Computed values

compound	case	theory	remark	ΔE_bulk of the parent phase relative to the m-phase (P21/c) [meV per cation]
free-standing HfO2 slab (parent phase: polar orthorhombic Pca21, orientation: (001), cation layers: 6)	2 H2O added per 26 Å² cell on each of the two surfaces, polar c axis, (+) and (−) faces those of the as-cut slab	one-shot HSE06 on r2SCAN+rVV10 orbitals and geometries	not checked against measurements	71.9
nonpolar o-phase (Pbcn) ZrO2 (111) film with 5 layers of metal ions and vacuum on both sides	orientation given for a 5.0 × 5.6 × 5.2 Å bulk cell, top and bottom each with 2 × (O exchanged for 2 F) per 48 Å²	PBEsol on r2SCAN+rVV10 geometries	not checked against measurements	159.5
t-Hf0.5Zr0.5O2 (100) slab in vacuum (P42/nmc, 8 cation layers)	indexed with a = 3.6 Å, b = 3.6 Å, c = 5.2 Å, Hf and Zr on alternating planes, each surface with 1 × (2 F in place of one O) per 37 Å²	r2SCAN on r2SCAN+rVV10 geometries	not checked against measurements	113.7